Simulation summary

Fe6In2B (P-62m, hexagonal) | PBEsol | formation energy from the elements: 0.05 eV/atom
Hf6InAl (P4/mmm) | r2SCAN | density of states N(E) averaged over approximately EF ± 0.4 eV: 0.791 states/eV per atom
rutile vanadium dioxide (P42/mnm, tetragonal), sulfur at the oxygen position (S_O), 1 in 16 | WC | density of states N(E) averaged over approximately EF ± 0.4 eV: 0.407 states/eV per atom | near-EF spin polarization: 81.57 % | total magnetization of the cell: 7.926 μ_B | largest single-site spin moment (m_max): 1.303 μ_B
La2IrRhAu (Pm, monoclinic) | MACE-MPA-0 (machine-learned potential) | θD from the mean sound velocity: 176.3 K